Formula, Space group, Case, Functional, Remark, Result
cobalt aluminide(11-20) slab, R-3m, 8.0 Å film, PBEsol, -, work function 4.18 eV
ScYO3, C2/m, "neutral Y-on-Sc antisite, 30-atom cell, from the pure elements", PBE, doubtful: it includes the strain energy of another functional's geometry, defect formation energy 0.35 eV
MgCu2, Fd-3m, "Pt_Cu center, 1 in 16", PBE, -, lattice constant a 7.076 Å; mean distance from the doped site to its 6 nearest neighbours 2.586 Å; change in volume per atom 1.086 %
ScSbSeTe2, R3m, -, PET-OMAD-S+D3(BJ) (machine-learned potential), without LO-TO splitting, top optical phonon 261 cm-1